First-principles data

- amorphous Al2O3 surface with OH at an areal density of 7.2 nm⁻², surface O atom (bonded to 2 Al; 2.2 Å below the adsorbate-free surface's top heavy atom) beside reacted CF2 (turned into CH2F2O (with H2O from the slab, with no bond to the surface)), adsorbed at a surface density of 0.90 × 10¹⁴ per cm²: r²SCAN+rVV10 (remark: one small patch, and a learned potential made the glass; the surface is metastable, as it has a lower form; other products may be lower) minimum O–Al bond length 1.73 Å, max. O-Al bond distance 1.74 Å
- a-In-Ga-O (cation ratio In:Ga = 1:1), In atom (bonded to 6 O; 2.80 Å from the defect) at an O vacancy holding one H (charge -1; as H on metal; the missing O was bonded to 3 In and 1 Ga; nearest metals Ga at 1.7 Å, In at 1.8 Å, In at 2.5 Å, Ga at 3.6 Å and Ga at 3.7 Å): HSE06 on r²SCAN geometries (remark: such values missed their lab check, which had only other elements; a learned potential made the glass; metals trap two of the electrons, and in HSE06 such forms are almost never as stable as charge +1) ¹¹⁵In quadrupolar coupling constant C_Q -185 MHz